Computed values

non-crystalline InGaZnO4 with 6.9 surface OH per nm², reaction O-H* + Si2Cl6 → O-Si(SiCl3)Cl2* + HCl (first ligand exchange; SiCl3 = trichlorosilyl), 1.16 nm² supercell by rev-vdW-DF2//r2SCAN+rVV10 (remark: not checked against measurements; one patch of a glass that a learned potential made) -> reaction energy (from the separated reactants to the separated products) -0.75 eV, reaction energy (from the separated reactants to the separated products, at the best site found) -0.89 eV, reaction energy (from the separated reactants to the adsorbed products, before desorption) -1.13 eV, desorption energy of the gaseous product 0.38 eV
wurtzite Al0.67Sc0.33N with Mg on 8.33% of the cation sites and O on 8.33% of the anion sites, stress-free, one quasi-random Al28Sc16Mg4N44O4 cell by r2SCAN (remark: not checked against measurements) -> lattice constant a 3.293 Å, lattice constant c 4.968 Å
amorphous SiO2 with 4.1 OH per nm², O atom (bonded to O and Si of the surface) of adsorbed atomic O, coverage 0.69 per nm² by HSE06 ΔSCF on r2SCAN+rVV10 geometries (remark: its lab check passed, but had no case like this; one small patch, and a learned potential made the glass; the surface is metastable, as it has a lower form; a bond of the surface opens; less sure, as electrons probably drifted into a level that the hole pulls down) -> core-level O 1s binding energy (from the vacuum level of the adsorbate-free surface, calibrated to one measured line) 539.54 eV, core-level O 1s binding-energy shift (relative to the substrate's own line) 1.37 eV
ZrO2 in Pca21, vanadium (V, which isn't a vacancy) on Zr's site by r2SCAN -> distance from the V atom to its nearest neighbour, O (charge -2) 2.07 Å, displacement of the V atom from the lattice site (charge -2) 0.28 Å
bare (0001) face of ruthenium, (cyclopentadienyl)tris(dimethylamido)hafnium adsorbed on a full inhibitor layer of ethanol (bound by EtOH → C2H5O* + ½ H2; 5.7 per nm²), surface cell area 1.57 nm² by optB88-vdW//r2SCAN+rVV10 (remark: not checked against measurements) -> molecular adsorption energy (negative if bound) -0.82 eV
Si(100)-p(2×2) (clean, buckled dimers), surface Si atom (bonded to 3 Si, and to Si of the adsorbate; 0.3 Å below the adsorbate-free surface's top heavy atom) beside reacted SiH3Cl (split into SiH3 (on Si) and Cl (on Si)), surface coverage 0.85 nm⁻² by r2SCAN ΔSCF on r2SCAN+rVV10 geometries (remark: its lab check passed, but had no case like this; other products may be lower) -> core-level Si 2p3/2 binding energy (from the vacuum level of the adsorbate-free surface, calibrated to one measured line) 104.37 eV, core-level Si 2p3/2 binding-energy shift (relative to the substrate's own line) 0.12 eV, initial-state part of the Si 2p3/2 shift (relative to the substrate's own line) 0.01 eV, final-state (screening) part of the Si 2p3/2 shift (relative to the substrate's own line) 0.11 eV
dication [Ni(CH4N2S)(H2O)5]²⁺ in water, octahedral, triplet, ligand bound by 1 S; ligand, in any protonation state: thiourea by ωB97M-V/SMD//B3LYP-D4 with 12 explicit outer waters -> total intrinsic atomic orbital charge on the outer waters 0.46 e
gaseous TiCl2(OEt), name: dichloro(ethoxo)titanium by binary-encounter-Bethe (BEB) theory on Hartree-Fock orbitals with an ωB97M-V threshold (remark: not checked against measurements; Hartree-Fock's electronic state may differ from DFT's) -> electron-impact ionization rate coefficient (Maxwellian electrons, kT = 2 eV) 4.5e-16 m³/s, electron-impact ionization rate coefficient (Maxwellian electrons, kT = 3 eV) 3.4e-15 m³/s, electron-impact ionization rate coefficient (Maxwellian electrons, kT = 5 eV) 2.1e-14 m³/s, electron-impact ionization rate coefficient (Maxwellian electrons, kT = 10 eV) 1.1e-13 m³/s